Simulation summary

Formula & Space group & Case & Theory & Remark & Result \\
\hline
rhombohedral lithium tantalate & - & migration of the silver interstitial, charge state +2, unpaired electrons: 1 & HSE06 & this method missed its lab check & E$_m$ in the (0 0 1) plane 1.61 eV \\
SnO2 & P42/mnm & N migration by the interstitial mechanism, rutile, charge +3 & r²SCAN & - & migration barrier height along [0 0 1] 0.62 eV; upper-bound migration barrier for 3D percolation 0.91 eV \\
rhombohedral LAO & - & aluminum vacancy diffusion, charge state -3 & HSE06 & In 80 sites r2SCAN's value is 7.30 eV, so it may not be converged with the cell's size; r2SCAN's value in the smaller cell, where this and the later corrections are taken, differs from the larger cell's by 0.25 eV; not checked against measurements & migration energy for a single jump over the shortest distance (3.79 Å) 7.29 eV \\
bixbyite yttria & - & migration of the titanium interstitial, charge state +2, unpaired electrons: 2 & RPA+ on HSE06's orbitals & this method missed its lab check & migration energy E$_m$ for 3D transport 2.07 eV \\
indium(III) phosphide (InP) & - & migration of the lithium interstitial, charge state +1 & CCSD(T) embedded in RPA+ & The region's orbitals weren't clearly set apart from the rest in both structures, so the two regions may not be alike & migration energy E$_m$ for 3D transport 0.60 eV \\
4H-silicon carbide & - & migration of the zirconium interstitial, charge state 0, unpaired electrons: 2 & RPA+ on r2SCAN's orbitals & If the spin changes on the way, to 0 unpaired electrons, the barrier in r2SCAN could be as low as 1.45 eV; If the spin changes on the way, to 0 unpaired electrons, the barrier in HSE06 could be as low as 1.50 eV; this method missed its lab check & E$_m$ in the (0 0 1) plane 2.10 eV \\
BaMn$_2$O$_9$P$_2$ & No. 5 & barium vacancy diffusion, ion charge: 2, path: the easiest & r2SCAN+U on a learned potential's paths & - & activation barrier for hopping 2.13 eV \\
gallium(III) nitride (GaN) & - & migration of the calcium interstitial, charge state +2 & HSE06 & - & E$_m$ in the (0 0 1) plane 1.29 eV \\
germanium (Ge) & - & migration of the bromine interstitial, charge state +1 & HSE06 & - & migration barrier for 3D percolation 1.78 eV \\
rock-salt potassium fluoride & - & fluorine vacancy diffusion, charge state +1 & r²SCAN & - & migration energy for a single jump over the shortest distance (3.76 Å) 0.66 eV \\
fluorite-type calcium fluoride & - & migration of the indium interstitial, charge state +1 & r²SCAN & r2SCAN's barrier changed by -0.34 eV from the smaller supercell to the larger, so it may not be converged in the cell's size & migration barrier for 3D percolation 1.64 eV \\
Si3N4 & P63/m & O migration by the vacancy mechanism, β-phase, on N's site, paired with a vacancy of N, charge +2 & r²SCAN & At the highest saddle the closed shell isn't the lowest electronic state & migration barrier height along [0 0 1] 5.01 eV; highest saddle-point energy for solute jumps 4.56 eV; upper-bound migration barrier for 3D percolation 5.40 eV \\